{"formula": "hydroxylated (101) face of α-cristobalite (SiO₂) bearing 4.9 Q³ silanols per nm²", "case": "etch step (*O)2SiF2 + COF2(g) → (*O)SiF3 + *OCOF (COF2 breaking the Si-O back bond; once the site has reacted with 1 HF), 1.63 nm² cell", "xc": "rev-vdW-DF2//r²SCAN+rVV10", "remark": "r2SCAN+rVV10 missed its lab check on barriers", "reaction barrier measured from the adsorbed initial state [eV]": 1.85, "ΔETS vs. isolated reactants [eV]": 1.49, "reverse barrier [eV]": 1.62}
{"formula": "Si(111), with one H on each top Si atom", "case": "etch step (*Si)GeH2(OH) → *Si(OH) + GeH2(g) (GeH2 leaving), 1.15 nm² cell", "xc": "HSE06-D3(BJ)//r²SCAN+rVV10 with a ωB97M-V cluster correction", "remark": "r2SCAN+rVV10 missed its lab check on barriers; the products lie above the transition state; the saddle covers only part of the step", "E_act [eV]": 1.26, "effective barrier (largest energy rise from an earlier to a later state along the pathway, including desorption) [eV]": 1.48}
{"formula": "Si(001)-2x1:H", "case": "reaction Si3H8(g) + H* → Si2H5* + SiH4(g) (exchange with a surface group; the molecule's Si atom gives one of its own H atoms to the leaving group, and takes the surface's) at a surface Ge atom next to Si, 2.36 nm² cell", "xc": "ωB97M-V//r²SCAN+rVV10 with a CCSD(T) cluster correction", "remark": "not checked against measurements", "activation energy with respect to the adsorbed reactant [eV]": 1.95, "energy of the transition state above the separated reactants [eV]": 1.35, "energy barrier of the reverse surface reaction, from adsorbed products [eV]": 2.25, "overall reaction barrier, maximum energy rise from any state to a subsequent state, including product desorption [eV]": 1.95}